{"formula": "low-density a-InGaZnO4 (ρ = 5.53 g/cm³)", "case": "O atom (neighbours Ga at 1.83 Å (which has 4 O), In at 2.13 Å (5 O), In at 2.13 Å (5 O)), pristine, quenched model 4, 1 eV broadening, energies calibrated against the measured ZnO peak", "xc": "r2SCAN with a full core hole", "remark": "such values missed their lab check; a learned potential made the glass", "oxygen K-edge photoabsorption onset (defined by σ reaching 0.25 Mb) [eV]": 531.71, "spectral centroid E_c of the oxygen K-edge absorption in the range 528 to 548 eV [eV]": 538.53, "O K-edge XANES peak energy (peak 1 of 3) [eV]": 533.1, "E_peak (O K-edge XAS, 2nd of 3 peaks) [eV]": 538.2, "O K-edge photoabsorption peak location (no. 3 of 3) [eV]": 545.2}
{"formula": "monoclinic hafnium oxide", "sg": "P21/c", "case": "P substitutional on Hf, charge +1, atom: Hf with 6 O at 1.97 to 2.24 Å, 4.0 Å from the defect", "xc": "PBEsol ΔSCF on r2SCAN geometries", "remark": "such values missed their lab check, which had only other elements; the frozen core may make Hf's shifts 10 to 20% too large", "E_B(Hf 4f) − E_B(Hf 4f, perfect crystal) [eV]": 0.20}
{"formula": "organosilicate glass (SiCOH) with 25% of the bridging O atoms replaced by CH2 (Si32C16O48H32 supercell)", "case": "reaction Si-O + H2 → Si-H + H-O of one molecule with one Si-O bond, scission of one 1.62 Å bond chosen for its low-energy product, with 4 O around the attacked silicon and 2 Si subtending 162° at the leaving oxygen", "xc": "transition-state theory on r2SCAN+rVV10", "remark": "not checked against measurements; the glass is a bond-switching model; no tunnelling or back reaction", "log₁₀ A (pre-exponential factor A in s⁻¹, with zero-point correction, 900 °C)": 10.1}
{"formula": "Y,Gd-codoped polar orthorhombic (Pca2_1) Hf0.5Zr0.5O2 with Y on 3.12% and Gd on 3.12% of the cation sites and compensating vacancies on 1.56% of the O sites", "case": "fully relaxed, one Hf15Zr15YGdO63 special quasirandom structure (SQS), single-domain, x_1 along the long axis and x_3 along P, with P referenced to fluorite", "xc": "DFT (LDA)", "remark": "not checked against measurements", "piezoelectric charge constant d33 [pm/V]": -3.2, "piezoelectric charge constant d31 [pm/V]": -0.1, "piezoelectric charge constant d32 [pm/V]": -2.8, "piezoelectric charge constant d15 [pm/V]": -1.3, "piezoelectric charge constant d24 [pm/V]": 8.3, "d33,f (clamped film, along c) [pm/V]": -4.26}
{"formula": "alpha-quartz SiO2", "sg": "P3221", "case": "As on Si's site next to B on Si's site, charge -1, spin 1/2, about C1 symmetry", "xc": "PBEsol on HSE06 geometries", "remark": "this charge is never the stable one", "integrated spin density summed over all As sites [electrons]": 0.34, "integrated spin density summed over all B sites [electrons]": 0.00, "integrated spin density summed over all O sites [electrons]": 0.64, "integrated spin density summed over all Si sites [electrons]": 0.01}
{"formula": "surface reaction SiCl3F_ads → SiCl3_ads + F_ads on CoSi(100), Co/Si termination", "xc": "RPBE//rev-vdW-DF2", "remark": "DFT didn't follow the whole path", "transition-state level on the energy profile, with the gas-phase reactant as zero [eV]": 0.75}
{"formula": "gas-phase cleavage of the parent ion FeO(OH)⁺ into the fragment ion Fe(OH)⁺ and atomic O", "xc": "ωB97M-V//ωB97X-D3(BJ)", "remark": "not checked against measurements; unsure, as CCSD(T) disagrees; the double hybrid and the other functionals disagree", "D(0 K) [eV]": 2.03}
{"formula": "gaseous phosphorus pentafluoride (PF5)", "case": "P atom (bonded to 5 F), isolated-molecule calculation", "xc": "r2SCAN on r2SCAN+rVV10 geometries", "Bader charge on P in the ground state [e]": 3.90, "q_Bader(P) with the core hole (hole charge included) [e]": 3.83}
{"formula": "bare cubic TaN(100), distorted", "case": "reaction Hf(MeCp)2Me(OMe) → Hf(MeCp)2(OMe)* + Me* (Hf(MeCp)2Me(OMe) = methoxo(methyl)bis(methylcyclopentadienyl)hafnium), in-plane cell area 1.54 nm²", "xc": "r2SCAN+rVV10", "remark": "not checked against measurements; a structure isn't fully relaxed; the ideal slab's distortion is peculiar to this cell", "E(adsorbed products) − E(separated reactants) [eV]": -2.75}
{"formula": "Ni4Au2Si7", "sg": "C2/m", "case": "crystal structure from r²SCAN, cell edges b, c, a in order of increasing length", "xc": "r2SCAN + SOC + Boltzmann transport with a constant mean free path", "remark": "the same calculation in r2SCAN missed its lab check; so anisotropic that a polycrystal's value can lie far from the mean", "Hall carrier density at 295 K from the absolute value of the average Hall coefficient [×10²² cm⁻³]": 0.836, "Hall mobility μ_H at 295 K per nanometer of mean free path [cm²/Vs]": 3.00}
{"formula": "GaN:Gd (16.7 cat%), layered hexagonal structure with the layers fixed flat", "case": "in-plane lattice fixed to that of wurtzite (0001) at +3% biaxial strain, one Ga40Gd8N48 special quasirandom structure", "xc": "r2SCAN+rVV10", "remark": "not checked against measurements", "energy relative to the wurtzite film [meV per formula unit]": 337.6}
{"formula": "aqueous conversion of [RuO2F2(OH)]⁻ (trigonal bipyramidal, triplet) to [RuO2F2(OH)]⁻ (trigonal bipyramidal, singlet)", "xc": "ωB97M-V/SMD//B3LYP-D4 with 12 explicit outer waters and a learned potential's vibrations", "remark": "not checked against measurements; unsure by about 10 kJ/mol", "standard Gibbs energy change at 25 °C [kJ mol⁻¹]": 32.0}
{"formula": "the gas-phase dissociation SnF(NH2)3⁺ → SnF(NH2)2 + NH2⁺", "xc": "ωB97M-V//ωB97X-D3(BJ)", "remark": "not checked against measurements", "D(0 K) [eV]": 5.24}
{"formula": "titanium (Ti)", "sg": "P63/mmc", "case": "H atoms dispersed at random in the lattice interstices, mean over directions with stationary atoms, 3.1 defects for every 100 sites of the host lattice", "xc": "LDA + Kubo-Greenwood on PBEsol geometries", "remark": "not checked against measurements; the extrapolation to zero broadening is over 20% unsure; unreliable and perhaps mostly an artifact, as the method gives even the perfect crystal a sizable resistivity", "ρ_0 [micro-ohm cm]": 19.7, "residual resistivity per unit defect concentration [μΩ cm per % of sites]": 6.3}
{"formula": "CHC adlayer/C49-TiSi2(021) (Si-terminated, a < c < b)", "case": "slab cell with a surface area of 1.36 nm²", "xc": "rev-vdW-DF2", "WF at 0.7 per nm² [eV]": 4.84, "Bader net charge per adsorbed species (mean) at 0.7/nm² [e]": -1.93, "WF at 3.7 per nm² [eV]": 4.38, "Bader net charge per adsorbed species (mean) at 3.7/nm² [e]": -2.07}
{"formula": "N2 adsorbate on Ru(10-15)", "xc": "r2SCAN+rVV10//rev-vdW-DF2", "remark": "the same calculation in rev-vdW-DF2 missed its lab check on binding energies", "free energy of adsorption with harmonic vibrational contributions at 200 °C and 10 Pa [eV]": 0.01, "free energy of adsorption with harmonic vibrational contributions at 300 °C and 10 Pa [eV]": 0.26, "free energy of adsorption with harmonic vibrational contributions at 400 °C and 10 Pa [eV]": 0.51}
{"formula": "unsupported (101) nanosheet comprising 8 cationic layers of orthorhombic Pca21-Hf0.5Zr0.5O2", "case": "polar c axis, alternating Hf/Zr planes, 1 × (O → 2 F) per 37 Å² surface cell on each side", "xc": "LDA on r2SCAN+rVV10 geometries", "remark": "not checked against measurements; it may have no barrier to the lower form; only metastable", "vacuum level (VL) offset of the +P face with respect to the −P face [eV]": -1.69}
{"formula": "Ru vacancy on Ru/Si-terminated Pnma Ru2Si(010)", "case": "ideal, unreconstructed surface", "xc": "RPBE", "remark": "not checked against measurements; this ideal face wouldn't be stable in equilibrium", "E_f^eff at 300 °C (relative to stoichiometric bulk) [eV]": 0.70}
{"formula": "silicon-I", "case": "Cu on a lattice site, charge +1, spin 1, about C3v symmetry, nucleus: Si with 3 Si at 2.34 to 2.38 Å and 1 Cu at 2.35 Å, 2.35 Å from the atom with the most spin, mean of 3 alike", "xc": "DFT-HSE06", "remark": "the ground state is unsure; the isotropic part lacks core polarization", "isotropic hyperfine constant a(²⁹Si) [MHz]": -51.8, "²⁹Si anisotropic HFCC A_aniso (A∥ = A_iso + 2A_aniso) [MHz]": -16.4}
{"formula": "HCl-induced splitting of GaCl2(H2O)-SbH2 (GaSb model cluster) at its Ga–Sb bond under aqueous conditions", "case": "pathway with the new ligand coordinating to the metal first, 3 additional explicit waters, preformed etchant complex at 1 mol/L", "xc": "LC-ωPBE-D3(BJ)/SMD//B3LYP-D4", "remark": "this method missed its lab check; the change with temperature is unreliable; the metal has fewer neighbors than in many solids, so may react far more easily than its film; the metal may hold too few waters; ωB97M-V's barriers on metals are below measured ones", "log10 of the reaction rate per bond in 1/s from the Eyring equation at 80 °C with the preassociated etchant complex at 1 M": 4.8}
{"formula": "Σ7 (111) twist grain boundary in fcc Rh", "xc": "DFT-PBEsol", "remark": "not checked against measurements", "separation work [J/m^2]": 4.18}
{"formula": "gas-phase reaction SiHCl3 → SiCl2 + HCl", "xc": "CCSD(T)//PBE0-D3(BJ)", "remark": "not checked against measurements", "H_TS − H_reactants at 298 K, single step [kJ mol⁻¹]": 292.2}
{"formula": "surface reaction AlBr3_ads → AlBr2_ads + Br_ads on single-crystal Mo(111)", "xc": "rev-vdW-DF2", "d_TS(Al-Br), breaking bond [Å]": 3.63, "magnitude of the imaginary frequency at the transition state in the rigid-slab approximation [1/cm]": 39, "q_ads(TS), net Bader charge [e]": -0.65, "zero-point energy correction to the forward activation energy [eV]": -0.01}
{"formula": "an O dangling bond (backed by two Al) with added H near the interface of amorphous Al2O3 on monolayer MoS2", "case": "2.1 Å into the amorphous Al2O3 from interface 2", "xc": "HSE06+D3(BJ)", "remark": "one site in one model; a lower structure may be missing; not checked against measurements", "passivation reaction energy (negative if exothermic) exchanging atoms with H2 molecules (Fermi level at mid-gap of monolayer MoS2) [eV]": -2.42}